Task: estimate the PBE+D3(BJ) result for NbW₂MoS₈ (Imm2) (-3% uniaxial strain parallel to [001]).
Answer: longest distance from W to its first shell of neighbours 2.414 Å and mean transverse strain 0.547 %

Q: What does DFT (PBE) give for W₂MoSi₄Ge₂ (C2) ((001) biaxial strain, ε = -1.2%)?
A: The longest distance from W to its first shell of neighbours is 2.711 Å and the strain normal to the (001) plane is 0.833 %.

Q: What does DFT (PBEsol) give for ordered W₀.₂Mo₀.₈ (Fmmm)?
A: The longest distance from W to its first shell of neighbours is 2.723 Å.

Q: What does DFT (PBE) give for TiWO₅ (Amm2) ((010) biaxial strain, ε = +1.2%)?
A: The longest distance from W to its first shell of neighbours is 2.044 Å and the strain normal to the (010) plane is -0.621 %.

Task: estimate the DFT (PBEsol) result for TaW₂ (Fmmm) (+2.4% uniaxial strain parallel to [001]).
Answer: longest distance from W to its first shell of neighbours 2.823 Å and mean transverse strain -0.765 %

Task: estimate the PBE+D3(BJ) result for WTe₂ (Pmn2₁) (-1% uniaxial strain parallel to [010]).
Answer: longest distance from W to its first shell of neighbours 2.822 Å and mean transverse strain 0.354 %

Task: estimate the DFT (PBEsol) result for W₄Mo₃ (C2/m) (+0.75% uniaxial strain parallel to [001]).
Answer: longest distance from W to its first shell of neighbours 2.741 Å and mean transverse strain -0.232 %

Q: What does rVV10 give for WMo₃Se₄Te₄ (Imm2) ((010) biaxial strain, ε = +0.75%)?
A: The longest distance from W to its first shell of neighbours is 2.773 Å and the strain normal to the (010) plane is -0.429 %.

Task: estimate the PBE+D3(BJ) result for W3MoSe6Te2 (Pmm2) (+2% uniaxial strain along [001]).
Answer: longest distance from W to its first shell of neighbours 2.727 Å and mean transverse strain -0.354 %

Q: What does DFT (r2SCAN) give for alpha-WP₂ (-2.4% uniaxial strain parallel to [001])?
A: The longest distance from W to its first shell of neighbours is 3.216 Å and the mean transverse strain is 0.838 %.

Q: What does PBE+D3(BJ) give for ordered Mo₀.₇₅W₀.₂₅S₂ (Imm2)?
A: The longest distance from W to its first shell of neighbours is 2.405 Å.

Task: estimate the rev-vdW-DF2 result for ZrWMo₂Se₂Te₆ (Pm) (under 4 GPa).
Answer: longest distance from W to its first shell of neighbours 2.812 Å and change in volume -8.080 %

Task: estimate the r²SCAN+D3(BJ) result for NbW₂MoSe₈ (Pmm2) ((010) biaxial strain, ε = -0.75%).
Answer: longest distance from W to its first shell of neighbours 2.540 Å and strain normal to the (010) plane 0.325 %

Q: What does DFT-LDA give for ordered W₀.₅Mo₀.₅Si₂ (Cmmm) ((100) biaxial strain, ε = +3%)?
A: The longest distance from W to its first shell of neighbours is 2.691 Å and the strain normal to the (100) plane is -1.020 %.

Q: What does DFT (PBEsol) give for HfWO₄ (Pc) (+3% uniaxial strain parallel to [001])?
A: The longest distance from W to its first shell of neighbours is 2.184 Å.

Task: estimate the DFT (PBE) result for monoclinic Sr₂ZnWO₆ ((001) biaxial strain, ε = +1.5%).
Answer: longest distance from W to its first shell of neighbours 1.944 Å and strain normal to the (001) plane -1.600 %